Simulation summary

1. amorphous InGaZnO₄ with a low mass density of 5.24 g cm⁻³, Zn atom (bonded to 4 O at 1.92 to 2.09 Å), defect-free, melt-quenched sample 4: HSE06 on r2SCAN geometries (remark: such values missed their lab check; a learned potential made the glass) quadrupole coupling C_Q of ⁶⁷Zn 19.5 MHz
2. Ga-Zn-O in the amorphous phase (Ga:Zn at. ratio 1:2), Zn atom (bonded to 4 O; 3.69 Å from the defect) at interstitial H (charge +1; as a hydroxyl; nearest metals Zn at 2.3 Å, Ga at 2.4 Å, Ga at 2.8 Å, Zn at 3.0 Å and Zn at 3.1 Å): LAK on r2SCAN geometries (remark: such values missed their lab check; a learned potential made the glass; includes a lasting rearrangement of the glass) quadrupole coupling C_Q of ⁶⁷Zn -16.9 MHz
3. amorphous mixed oxide of indium, gallium and zinc in the atomic proportions 1:1:4, Zn atom (bonded to 4 O; 3.49 Å from the defect) at an O vacancy holding one H (charge -1; as H on metal; the missing O was bonded to 1 In, 1 Ga and 1 Zn; nearest metals Ga at 2.0 Å, In at 2.1 Å, Zn at 2.4 Å, In at 3.2 Å and Zn at 3.5 Å): DFT (r2SCAN) (remark: such values missed their lab check; a learned potential made the glass; it may ionize in a larger cell; metals trap two of the electrons, and in HSE06 such forms are almost never as stable as charge +1) quadrupole coupling C_Q of ⁶⁷Zn -28.0 MHz, field-gradient asymmetry η 0.75
4. In-Zn-O in the amorphous phase (In:Zn at. ratio 1:3), Zn atom (bonded to 4 O; 2.98 Å from the defect) at an O vacancy holding two H (charge 0; as two H on metals; the missing O was bonded to 3 In and 1 Zn; nearest metals In at 2.1 Å, Zn at 2.1 Å, In at 2.2 Å, In at 2.6 Å and Zn at 2.9 Å): HSE06 on r2SCAN geometries (remark: such values missed their lab check; a learned potential made the glass) quadrupole coupling C_Q of ⁶⁷Zn 13.7 MHz
5. In-Zn-O in the amorphous phase (In:Zn at. ratio 1:5), Zn atom (bonded to 4 O; 2.39 Å from the defect) at interstitial H (charge -1; as a hydroxyl; nearest metals In at 2.3 Å, Zn at 2.4 Å, Zn at 2.5 Å, Zn at 2.5 Å and Zn at 2.6 Å): HSE06 on r2SCAN geometries (remark: such values missed their lab check; a learned potential made the glass; metals trap two of the electrons, and in HSE06 such forms are almost never as stable as charge +1) quadrupole coupling C_Q of ⁶⁷Zn -17.5 MHz
6. amorphous mixed oxide of indium, gallium and zinc in the atomic proportions 2:1:3, Zn atom (bonded to 4 O; 3.94 Å from the defect) at an O vacancy holding one H (charge -1; as H on metal; the missing O was bonded to 1 In, 2 Ga and 1 Zn; nearest metals Ga at 1.3 Å, In at 1.7 Å, Zn at 2.7 Å, Ga at 3.1 Å and Zn at 3.3 Å): LAK on r2SCAN geometries (remark: such values missed their lab check; a learned potential made the glass; metals trap two of the electrons, and in HSE06 such forms are almost never as stable as charge +1) quadrupole coupling C_Q of ⁶⁷Zn 25.2 MHz
7. amorphous mixed oxide of indium, gallium and zinc in the atomic proportions 2:1:1, Zn atom (bonded to 4 O at 1.94 to 2.11 Å), defect-free, melt-quenched sample 1: r2SCAN with semicore states (remark: such values missed their lab check; a learned potential made the glass) quadrupole coupling C_Q of ⁶⁷Zn 33.3 MHz
8. amorphous In-Ga-Zn oxide (In:Ga:Zn = 5:1:3), Zn atom (bonded to 5 O; 3.11 Å from the defect) at interstitial H (charge +1; as a hydroxyl; nearest metals Zn at 2.3 Å, Zn at 2.6 Å, In at 2.6 Å, In at 2.6 Å and Ga at 2.8 Å): DFT (r2SCAN) (remark: such values missed their lab check; a learned potential made the glass) quadrupole coupling C_Q of ⁶⁷Zn 17.5 MHz, field-gradient asymmetry η 0.20
9. amorphous mixed oxide of indium, gallium and zinc in the atomic proportions 1:3:2, Zn atom (bonded to 4 O; 3.19 Å from the defect) at interstitial H (charge -1; as a hydroxyl; nearest metals Zn at 2.2 Å, Ga at 2.5 Å, Ga at 2.7 Å, In at 2.8 Å and Ga at 3.0 Å): HSE06 on r2SCAN geometries (remark: such values missed their lab check; a learned potential made the glass; it may ionize in a larger cell; metals trap two of the electrons, and in HSE06 such forms are almost never as stable as charge +1; includes a lasting rearrangement of the glass) quadrupole coupling C_Q of ⁶⁷Zn 27.3 MHz
10. amorphous mixed oxide of indium, gallium and zinc in the atomic proportions 1:2:1, Zn atom (bonded to 4 O; to 5 O without the defect; 2.77 Å from the defect) at interstitial H (charge +1; as a hydroxyl; nearest metals Zn at 2.3 Å, Ga at 2.5 Å, In at 2.7 Å, Zn at 2.8 Å and Ga at 3.0 Å): DFT (r2SCAN) (remark: such values missed their lab check; a learned potential made the glass; includes a lasting rearrangement of the glass) quadrupole coupling C_Q of ⁶⁷Zn 34.1 MHz, field-gradient asymmetry η 0.39
11. amorphous mixed oxide of indium, gallium and zinc in the atomic proportions 5:1:6, Zn atom (bonded to 4 O; to 5 O without the defect; 2.36 Å from the defect) at an O vacancy holding one H (charge +1; as H on metal; the missing O was bonded to 1 In and 3 Zn; nearest metals Zn at 1.8 Å, In at 2.1 Å, Zn at 2.4 Å, Zn at 2.4 Å and In at 3.6 Å): DFT (r2SCAN) (remark: such values missed their lab check; a learned potential made the glass) quadrupole coupling C_Q of ⁶⁷Zn 26.7 MHz, field-gradient asymmetry η 0.78
12. amorphous mixed oxide of indium, gallium and zinc in the atomic proportions 2:3:1, Zn atom (bonded to 5 O at 1.92 to 2.33 Å), defect-free, melt-quenched sample 2: DFT (r2SCAN) (remark: such values missed their lab check; a learned potential made the glass) quadrupole coupling C_Q of ⁶⁷Zn 27.6 MHz, field-gradient asymmetry η 0.67
13. amorphous mixed oxide of indium, gallium and zinc in the atomic proportions 4:2:3, Zn atom (bonded to 4 O at 1.93 to 2.00 Å) (the lower in coupling of 2 such), defect-free, melt-quenched sample 3: DFT (r2SCAN) (remark: such values missed their lab check; a learned potential made the glass) quadrupole coupling C_Q of ⁶⁷Zn -11.0 MHz, field-gradient asymmetry η 0.72
14. Ga-Zn-O in the amorphous phase (Ga:Zn at. ratio 1:5), Zn atom (bonded to 3 O; to 4 O without the defect; 1.89 Å from the defect) at an O vacancy (charge +2; the missing O was bonded to 4 Zn; nearest metals Zn at 1.9 Å, Zn at 2.4 Å, Zn at 2.7 Å, Zn at 2.8 Å and Ga at 3.1 Å): HSE06 on r2SCAN geometries (remark: such values missed their lab check; a learned potential made the glass; includes a lasting rearrangement of the glass) quadrupole coupling C_Q of ⁶⁷Zn 51.2 MHz
15. amorphous In-Zn oxide (In:Zn = 1:2), Zn atom (bonded to 4 O; to 5 O without the defect; 3.48 Å from the defect) at an O vacancy (charge 0; the missing O was bonded to 2 In and 2 Zn; nearest metals Zn at 1.7 Å, In at 1.8 Å, In at 2.1 Å, Zn at 2.9 Å and Zn at 3.5 Å): HSE06 on r2SCAN geometries (remark: such values missed their lab check; a learned potential made the glass; it may ionize in a larger cell) quadrupole coupling C_Q of ⁶⁷Zn -17.9 MHz
16. amorphous mixed oxide of indium, gallium and zinc in the atomic proportions 1:1:2, Zn atom (bonded to 4 O; 2.46 Å from the defect) at an O vacancy holding two H (charge +2; as one H on metal and a hydroxyl; the missing O was bonded to 2 In and 2 Zn; nearest metals In at 2.0 Å, Zn at 2.5 Å, In at 2.8 Å, Zn at 3.1 Å and Zn at 3.5 Å): HSE06 on r2SCAN geometries (remark: such values missed their lab check; a learned potential made the glass; the sign means little, as η is near 1) quadrupole coupling C_Q of ⁶⁷Zn -23.8 MHz